Computed values

As on the Se site (site 3 of 3) in trigonal ordered CsLaS0.5Se1.5 (P3m1, trigonal) (1/12 substitution) was studied in PBEsol, where its net μ_spin per cell equals 1 μ_B and its highest spin magnetic moment among all atomic sites equals 0.496 μ_B.
Sb substituting for Si in YRh4Si2 (P42/mnm) (1 in 8) was studied in PBEsol, where its energy of substitution equals 1.43 eV.
Within r2SCAN, the (10-10) surface of TaCrN (P31m) (13.1 Å film) (remark: doubtful) is found to have a net magnetic moment μ of 0.39 Bohr magnetons per atom.
Ag on the In site in CuAu-type copper indium sulfide (1/8 substitution) was studied in r2SCAN, where its energy of substitution equals 1.88 eV.
A (110)-oriented surface of tetragonal Cu2Ni3Co (P4mm, tetragonal) (thickness t = 5.2 Å) was studied in HSE06 (remark: doubtful), where its density of states within about 0.2 eV of the Fermi energy equals 0.252 states/eV per atom and its spin polarisation of the electronic states near the Fermi level equals -3.61 %.
The neutral S vacancy in tetragonal Bi2Cu2LaS2O4 (I4/mmm, tetragonal) (33-atom simulation cell) was studied in HISS, where its density of states within about 0.4 eV of the Fermi energy equals 0.141 states/eV per atom.
Within SOGGA, the (100) surface of RbMoPO5Cl (P4/nmm) (12.9 Å film) (remark: doubtful: it includes the strain energy of another functional's geometry) is found to have a surface energy of 0.36 J m⁻².
Within HISS, In on the Pd site (next to 3 Ga and 6 La) in hexagonal GaPdLa (P-62m, hexagonal) (doped with 16.7% indium) is found to have a density of states within about 0.4 eV of the Fermi energy of 0.500 states/eV per atom.
Within HSE06, a (010)-oriented surface of monoclinic HgAg2SiSeTe3 (Cm, monoclinic) (thickness t = 13.1 Å) is found to have an EA of 4.32 eV.
Within r2SCAN+rVV10+SOC, Pb on the In site (next to 2 Ca, 8 In and 2 Rh) in orthorhombic In4RhCa (Pmma, orthorhombic) (1/16 substitution) (remark: doubtful: it includes the strain energy of another functional's geometry) is found to have an energy of substitution of 0.48 eV.
A free-standing 2D crystal of rhombohedral platinum diselenide (R-3m, rhombohedral) (2-layer-thick film) was studied in rVV10, where its EA equals 4.75 eV.
Within PBEsol, the (010) surface of AuSn3Sb (P21/c) (8.9 Å film) is found to have a density of states within about 0.2 eV of the Fermi energy of 0.388 states/eV per atom.